Calculated properties

At the HSE06 level, radium yttrium manganese oxide (RaY2Mn2O7) (I4/mmm) shows a size of the largest magnetic moment inside any manganese atomic sphere of 3.49 μ_B.
According to HSE06, NiPdPuO6 (P-31c) has a size of the largest magnetic moment inside any plutonium atomic sphere of 2.27 μ_B and a size of the largest magnetic moment inside any nickel atomic sphere of 1.71 μ_B.
According to HSE06, AsF6NiTl2 (P-1) has a size of the largest magnetic moment inside any nickel atomic sphere of 1.75 μ_B and a size of the largest magnetic moment inside any arsenic atomic sphere of 0.21 μ_B.
At the HSE06 level, cesium zinc vanadium fluoride (Cs2ZnV3F12) (R-3m) shows a size of the largest magnetic moment inside any vanadium atomic sphere of 1.78 μ_B.